Computed values

We ran DFT-PBEsol on AlInP2 (P4/mmm) (remark: doubtful) and found that its mean Fermi speed is 5.601 10⁵ m/s.

We ran DFT-r2SCAN on rhombohedral LaAgO2 (R-3m, No. 166) and found that its mass density is 5.973 g/cm³, its average nearest-neighbor distance is 2.137 Å, its lattice parameter a is 3.814 Å, its lattice constant c is 18.45 Å and its mean La-site bond distance (CN = 6) is 2.434 Å.